DFT results

crystal & symmetry & case & method & remark & result \\
\hline
amorphous In-Ga oxide (In:Ga = 1:5) & - & O atom (neighbours Ga at 1.88 Å (which has 4 O), Ga at 1.90 Å (4 O), Ga at 1.93 Å (4 O); 3.81 Å from the defect) at an O vacancy (charge +2; the missing O was bonded to 3 Ga; nearest metals Ga at 1.7 Å, Ga at 2.1 Å, Ga at 2.2 Å, Ga at 2.5 Å and Ga at 3.3 Å) & LAK with a full core hole on r2SCAN geometries & such values missed their lab check; a learned potential made the glass & O K-edge onset energy relative to that of the same atom in the defect-free cell 0.67 eV; O K-edge XAS spectral centroid relative to that of the same atom in the absence of the defect -0.24 eV \\
hydroxylated β-Ga2O3(010), with 5.8 terminal OH and 5.8 bridging OH per nm² & - & reaction O-ZnMe* + H2O → O-Zn(OH)* + CH4 (co-reactant's ligand exchange; following O-H* + ZnMe2 → O-ZnMe* + CH4; the grafted Zn is bonded to one O and two OH of the surface), 1.37 nm² cell & HSE06-D3(BJ)//r2SCAN+rVV10 & not checked against measurements & adsorption energy prior to reaction, negative for binding -0.77 eV; energy change on going from the separated reactants to the separated products 0.17 eV; E(separated products, best site found) − E(separated reactants) -0.99 eV; E_rxn with the gaseous product still adsorbed, relative to the separated reactants -0.12 eV; energy of desorption of the gaseous product 0.28 eV \\
HfO2(-111) (monoclinic), bare then modified, O ⟶ 2 Cl at 3.1 nm⁻² & - & recoil ejection of Hf from the surface, outward normal recoil of Hf (4 Hf-O, 2 Hf-Cl surface bonds, depth 2.33 Å below the top atom), cell area 1.31 nm², 0 K & r2SCAN molecular dynamics & not checked against measurements & estimated asymptotic outward kinetic energy of HfCl2O for an initial recoil energy of 23.12 eV 0.12 eV; estimated asymptotic outward kinetic energy of HfCl2O for an initial recoil energy of 24.39 eV 0.71 eV; estimated asymptotic outward kinetic energy of HfCl2O for an initial recoil energy of 32.89 eV 9.52 eV \\
iron (Fe) & Im-3m & decohesion at a (100) layer of phosphorus atoms substituting for iron, 1 P per 4 primitive in-plane unit cells (planar density 3.22 × 10¹⁴ cm⁻²), electrically neutral cell, fracture plane between layers initially 1.39 Å apart & GGA-PBEsol & - & traction at a rigid opening displacement of 2.2 Å 8.41 GPa \\
α-aluminum oxide & R-3c & chromium replacing aluminum (CrAl), charge -2, spin 5/2, about C3 symmetry, nucleus: Al with 6 O at 1.83 to 1.99 Å, 3.24 Å from the atom with the most spin, mean of 3 alike & HSE & - & ²⁷Al CQ -7.40 MHz; η 0.16; net unpaired spin inside the atomic Voronoi polyhedron 0.003 electrons; s-projected spin magnetization within the atom's PAW sphere 0.001 electrons; integrated p spin density inside the atomic PAW sphere 0.001 electrons; d-orbital spin population in the atom's PAW sphere 0.001 electrons \\
amorphous indium-zinc oxide (1:5 In:Zn) & - & In atom (bonded to 5 O at 2.06 to 2.43 Å), non-defective cell, melt-quench realization 4 & r²SCAN & such values missed their lab check, which had only other elements; a learned potential made the glass; the sign means little, as η is near 1 & ¹¹⁵In quadrupolar coupling constant C_Q 243 MHz; quadrupole asymmetry parameter η 0.91 \\
amorphous gallium-zinc oxide (1:2 Ga:Zn) & - & O atom (bonded to 1 Ga and 3 Zn; 3.32 Å from the defect) at interstitial H (charge -1; as H on metal; nearest metals Ga at 1.6 Å, Ga at 2.4 Å, Zn at 3.0 Å, Zn at 3.2 Å and Zn at 3.3 Å) & r²SCAN & such values missed their lab check; a learned potential made the glass; usually not the lowest form at this charge; includes a lasting rearrangement of the glass & C_Q (e²qQ/h) of ¹⁷O -2.89 MHz; quadrupole asymmetry parameter η 0.85 \\
HfAl & Cmcm & carbon–vacancy complex (C_i–V_Al), in a hole beside the vacant site & GGA-PBEsol & not checked against measurements; a lower pair with a displaced host atom isn't counted & ΔEf relative to the most stable C site (Hf-rich limit set by E_f = 0 for a native defect) 1.51 eV; ΔEf relative to the most stable C site (Al-rich limit set by E_f = 0 for a native defect) 2.67 eV; ΔEf relative to the most stable C site (midpoint chemical potentials) 2.09 eV \\